Simulation summary

The reaction O-SnMe(NMe2)2* + H2O → O-SnMe(NMe2)(OH)* + HNMe2 (co-reactant's ligand exchange; following O-H* + SnMe(NMe2)3 → O-SnMe(NMe2)2* + HNMe2; the grafted Sn is bonded to two O of the surface) on amorphous InGaZnO4 with 6.9 OH per nm² (1.16 nm² cell) was studied in rev-vdW-DF2//r2SCAN+rVV10 (remark: not checked against measurements; one patch of a glass that a learned potential made), where its ΔE_ads before reaction (negative if bound) equals -0.86 eV, its reaction energy after desorption of the gaseous product, relative to the separated reactants equals -0.31 eV, its energy change from the separated reactants to the separated products, at the energetically preferred site found equals -0.35 eV, its energy of the adsorbed products relative to the separated reactants, before desorption equals -0.81 eV and its energy of desorption of the gaseous product equals 0.50 eV.
dissociative electron attachment to gas-phase TiClI yielding I⁻ and TiCl was studied in r2SCAN-D4//ωB97X-D3(BJ) (remark: not checked against measurements), where its thermochemical onset at 0 K equals 0.56 eV.
Within RPBE, Ti at the Rh(111)/Ti-terminated TiN(111) coincidence interface (solute coverage 1 atom per 1.00 nm², 16:13 coincidence cell, 13.9° rotation, TiN strained -0.4% and -0.4%) (remark: not checked against measurements; an idealized interface, with no sites tried inside the TiN) is found to have a segregation energy at the most stable site, relative to a substitutional site in bulk Rh (negative = favorable segregation) of 0.13 eV.
Within r2SCAN-D4//ωB97X-D3(BJ), the gas-phase dissociative ionization e⁻ + ScCl2(OEt) → ScCl(OEt) + Cl⁺ + 2 e⁻ (remark: not checked against measurements) is found to have a thermochemical onset at 0 K of 18.32 eV.
a free-standing ZrO2 slab (parent phase: monoclinic P21/c, orientation: (100), cation layers: 6) (ε_∥ = +1.5% (biaxial), no surface passivation) was studied in one-shot HSE06 on r2SCAN+rVV10 orbitals and geometries (remark: not checked against measurements; the k-mesh can miss a band edge), where its depth of the bulk conduction band minimum below the mean vacuum level of the two faces equals 3.30 eV.
Within optB86b-vdW on r2SCAN geometries, a neutral Ta vacancy in TaC in Fm-3m (remark: not checked against measurements) is found to have a defect formation energy with the Ta chemical potential set to bulk Ta of 3.87 eV.
Within rev-vdW-DF2 on r2SCAN+rVV10 geometries, the reaction Si-CH3 + HF → Si-F + CH4 of one molecule with one Si-CH3 bond in hydrogenated amorphous silicon carbide (SiC:H) with 42% H (modelled as Si40C44H60) (at one 1.88 Å bond picked for a low transition state, with the attacked Si bonded to 2 C and 2 Si, and the leaving C to 3 H and 1 Si at angles of 108°, 109° and 114° to the bond) (remark: not checked against measurements; the glass is a bond-switching model) is found to have an E(pre-reaction complex) − E(empty glass) − E(free molecule) of -0.10 eV.
Within harmonic transition-state theory on r2SCAN+rVV10//rev-vdW-DF2, the reaction CH3C(CH2)C(CH3)CH3* → dmbd* + H* on Ru(0001) (dmbd: 2,3-dimethylbutadiene) (remark: the same calculation in rev-vdW-DF2 missed its lab check on barriers) is found to have a log10(k_1/s⁻¹), forward step, T = 200 °C of 11.6, a log10(k_1/s⁻¹), forward step, T = 300 °C of 11.8, a log10(k_1/s⁻¹), forward step, T = 400 °C of 11.9 and a base-10 logarithm of the per-site reverse rate constant in s⁻¹ at 300 °C and unit coverages of 4.8.
Within r2SCAN+rVV10, neodymium-doped HfO2 in the polar Pca2_1 phase, Nd on 12.5% of cation sites with compensating V_O on 3.12% of O sites (cell relaxed to zero stress, single Hf28Nd4O62 SQS, all units switched together through Pbcm, oxygen penetrating the cation planes) (remark: the polar phase is strongly distorted; includes an atom's hop to another site; 4f levels left out) is found to have a transition-state volume per cation of 33.81 Å^3 and a computed bandgap energy (at the transition state) of 3.63 eV.
the Σ11 (441)/(-2-25)[1-10] asymmetric tilt grain boundary in diamond-cubic Si was studied in PBEsol (remark: not checked against measurements; may not be converged), where its work of separation equals 2.54 J m⁻².
An O atom (bonded to 2 Ga and 1 Zn; 2.56 Å from the defect) at an O vacancy (charge +2; the missing O was bonded to 1 In, 1 Ga and 2 Zn; nearest metals Ga at 1.9 Å, In at 2.4 Å, Zn at 2.4 Å, Zn at 2.9 Å and Zn at 3.0 Å) in amorphous In-Ga-Zn-O (In:Ga:Zn = 3:1:2) was studied in LAK on r2SCAN geometries (remark: such values missed their lab check; a learned potential made the glass; includes a lasting rearrangement of the glass), where its C_Q (e²qQ/h) of ¹⁷O equals 3.03 MHz.
Within HSE06, an O vacancy near the interface of Hf0.5Zr0.5O2/SiO2 on Si(001) (4.6 Å into the amorphous Hf0.5Zr0.5O2 from interface 2, the first interface of SiO2 with Hf0.5Zr0.5O2, total charge +1, reaction: H in the O vacancy → the vacancy + H on a nearby anion) (remark: one path at one site in one model; an end point may not be fully relaxed; more than one step, with one saddle converged; the end differs between HSE06 and r2SCAN; not checked against measurements) is found to have a reverse energy barrier of 0.61 eV.